Simulation summary

* amorphous InGaZnO4 of low density (4.75 g/cm³), O atom (bonded to 1 In, 1 Ga and 1 Zn at 1.82 to 2.20 Å), defect-free, quenched sample 6: r2SCAN with semicore states (remark: such values missed their lab check; a learned potential made the glass) C_Q(¹⁷O) 5.74 MHz